Calculated properties

orthorhombic BaBr2(100) on top of cubic In2O3(100) by r2SCAN+rVV10 with HSE06 band edges -> valence band step from In2O3 to BaBr2 0.154 eV, conduction band step from In2O3 to BaBr2 2.74 eV
cubic PtP2(100) on top of tetragonal BaCu2O2(001) by r2SCAN+rVV10 with HSE06 band edges -> valence band step from BaCu2O2 to PtP2 -0.0624 eV, conduction band step from BaCu2O2 to PtP2 -0.889 eV
tetragonal LaSF(101) on top of orthorhombic CsPbBr3(010), lattice match 2 by r2SCAN+rVV10 with HSE06 band edges -> valence band step from CsPbBr3 to LaSF -1.20 eV, conduction band step from CsPbBr3 to LaSF -0.516 eV
cubic ScNiBi(110) on top of tetragonal Ga2AsP(112) [zincblende (110)] by r2SCAN+rVV10 with HSE06 band edges -> valence band step from Ga2AsP to ScNiBi 0.802 eV, conduction band step from Ga2AsP to ScNiBi -0.754 eV
cubic AlAs(110) on top of cubic PbSe(100) by r2SCAN+rVV10 with HSE06 band edges -> valence band step from PbSe to AlAs -0.0709 eV, conduction band step from PbSe to AlAs 1.60 eV
cubic K2S(111) on top of hexagonal WSe2(0001) by r2SCAN+rVV10 with HSE06 band edges -> valence band step from WSe2 to K2S 0.623 eV, conduction band step from WSe2 to K2S 2.56 eV
cubic BN(100) on top of tetragonal BaSrTi2O6(110) [perovskite (100)] by r2SCAN+rVV10 with HSE06 band edges -> valence band step from BaSrTi2O6 to BN 1.38 eV, conduction band step from BaSrTi2O6 to BN 3.87 eV
cubic KF(100) on top of tetragonal CuInS2(101), lattice match 2 by r2SCAN+rVV10 with HSE06 band edges -> valence band step from CuInS2 to KF -3.20 eV, conduction band step from CuInS2 to KF 4.01 eV
cubic GaSb(100) on top of cubic YNiSb(100), lattice match 3 by r2SCAN+rVV10 with HSE06 band edges -> valence band step from YNiSb to GaSb 0.206 eV, conduction band step from YNiSb to GaSb 0.419 eV
Cmcm AgCuS(110) on Fd-3m Si(110), fit 2 by r2SCAN+rVV10 with HSE06 band edges -> valence band step from Si to AgCuS -0.0941 eV, conduction band step from Si to AgCuS -0.0811 eV
orthorhombic SrZnO2(101) on top of monoclinic Y2SiO5(10-1) by r2SCAN+rVV10 with HSE06 band edges -> valence band step from Y2SiO5 to SrZnO2 0.875 eV, conduction band step from Y2SiO5 to SrZnO2 -1.83 eV
cubic PbSe(100) on top of trigonal CaMg2N2(0001) by r2SCAN+rVV10 with HSE06 band edges -> valence band step from CaMg2N2 to PbSe 0.200 eV, conduction band step from CaMg2N2 to PbSe -2.80 eV
cubic SiGe(110) on top of orthorhombic MgSiN2(010), lattice match 2 by r2SCAN+rVV10 with HSE06 band edges -> valence band step from MgSiN2 to SiGe 2.83 eV, conduction band step from MgSiN2 to SiGe -1.75 eV
P63/mmc Li3As(0001) on P63/mmc MoSe2(0001) by r2SCAN+rVV10 with HSE06 band edges -> valence band step from MoSe2 to Li3As 0.956 eV, conduction band step from MoSe2 to Li3As 0.637 eV
tetragonal HgCdTe2(100) [zincblende (110)] on top of monoclinic Cu2GeSe3(010) by r2SCAN+rVV10 with HSE06 band edges -> valence band step from Cu2GeSe3 to HgCdTe2 -0.240 eV, conduction band step from Cu2GeSe3 to HgCdTe2 -0.291 eV
cubic Rb2O(110) on top of cubic Mg3P2(110) by r2SCAN+rVV10 with HSE06 band edges -> valence band step from Mg3P2 to Rb2O -0.292 eV, conduction band step from Mg3P2 to Rb2O 0.224 eV
orthorhombic Cu3PSe4(010) on top of cubic CaF2(111) by r2SCAN+rVV10 with HSE06 band edges -> valence band step from CaF2 to Cu3PSe4 4.81 eV, conduction band step from CaF2 to Cu3PSe4 -3.61 eV
rhombohedral Cr2O3(10-11) on top of rhombohedral Al2O3(01-12), lattice match 3 by r2SCAN+rVV10 with HSE06 band edges -> valence band step from Al2O3 to Cr2O3 1.30 eV, conduction band step from Al2O3 to Cr2O3 -2.35 eV
cubic SrN2O6(110) on top of cubic CsBr(110) by r2SCAN+rVV10 with HSE06 band edges -> valence band step from CsBr to SrN2O6 -2.24 eV, conduction band step from CsBr to SrN2O6 -2.02 eV
tetragonal Sr2TiO4(001) on top of tetragonal Ga2AsP(100) [zincblende (110)], lattice match 2 by r2SCAN+rVV10 with HSE06 band edges -> valence band step from Ga2AsP to Sr2TiO4 -2.35 eV, conduction band step from Ga2AsP to Sr2TiO4 -0.574 eV
tetragonal GeO2(110) on top of cubic CsH(110), lattice match 2 by r2SCAN+rVV10 with HSE06 band edges -> valence band step from CsH to GeO2 -2.86 eV, conduction band step from CsH to GeO2 -2.34 eV
monoclinic GdNbO4(110) on top of orthorhombic AlTaO4(010) by r2SCAN+rVV10 with HSE06 band edges (remark: 4f levels left out) -> valence band step from AlTaO4 to GdNbO4 -0.410 eV, conduction band step from AlTaO4 to GdNbO4 -0.206 eV
cubic CdS(111)A on top of orthorhombic Ag2BaSnSe4(010) by r2SCAN+rVV10 with HSE06 band edges -> valence band step from Ag2BaSnSe4 to CdS -1.95 eV, conduction band step from Ag2BaSnSe4 to CdS -0.713 eV
Fm-3m BaSe(100) on P42/mnm SnO2(100), fit 2 by r2SCAN+rVV10 with HSE06 band edges -> valence band step from SnO2 to BaSe 2.10 eV, conduction band step from SnO2 to BaSe 1.92 eV
rhombohedral MgTiO3(10-14) on top of cubic Rb2TeCl6(110) by r2SCAN+rVV10 with HSE06 band edges -> valence band step from Rb2TeCl6 to MgTiO3 -0.857 eV, conduction band step from Rb2TeCl6 to MgTiO3 1.33 eV
Pm-3m Ca3SnO(110) on Fd-3m Si(110) by r2SCAN+rVV10 with HSE06 band edges -> valence band step from Si to Ca3SnO 1.12 eV, conduction band step from Si to Ca3SnO 0.241 eV
orthorhombic PbZrO3(001) on top of cubic Cu3TaTe4(100) by r2SCAN+rVV10 with HSE06 band edges -> valence band step from Cu3TaTe4 to PbZrO3 -0.846 eV, conduction band step from Cu3TaTe4 to PbZrO3 1.05 eV
cubic NaCl(110) on top of rhombohedral LiRhO2(10-14) by r2SCAN+rVV10 with HSE06 band edges -> valence band step from LiRhO2 to NaCl -2.55 eV, conduction band step from LiRhO2 to NaCl 0.752 eV
cubic Lu2O3(110) on top of orthorhombic GdGaO3(100) by r2SCAN+rVV10 with HSE06 band edges (remark: 4f levels left out) -> valence band step from GdGaO3 to Lu2O3 0.732 eV, conduction band step from GdGaO3 to Lu2O3 0.625 eV
R-3m Ca2AsI(10-14) on P-4m2 CdZnTe2(100) [zincblende (110)], fit 2 by r2SCAN+rVV10 with HSE06 band edges -> valence band step from CdZnTe2 to Ca2AsI 0.122 eV, conduction band step from CdZnTe2 to Ca2AsI 0.697 eV
monoclinic LiTa3O8(110) on top of orthorhombic ZrO2(100), lattice match 2 by r2SCAN+rVV10 with HSE06 band edges -> valence band step from ZrO2 to LiTa3O8 -0.339 eV, conduction band step from ZrO2 to LiTa3O8 -0.935 eV
P-1 CaGe2O5(010) on I-42d CuGaSe2(101) by r2SCAN+rVV10 with HSE06 band edges -> valence band step from CuGaSe2 to CaGe2O5 -4.03 eV, conduction band step from CuGaSe2 to CaGe2O5 -0.726 eV